Computed values

* magnesium oxide: HSE06 optical dielectric constant 2.97; vs experiment: electronic permittivity 2.95 (NaCl type, infrared reflectivity oscillator fit)
* Sr2InNbO6 (P21/c), on the r2SCAN+rVV10 structure: r²SCAN optical dielectric constant 4.32
* double perovskite strontium yttrium niobate, structure from r2SCAN with the rVV10 vdW correction: r²SCAN optical dielectric constant 4.23
* BiMg2VO6 (Pnma), on the r2SCAN+D4 structure: r²SCAN optical dielectric constant 3.79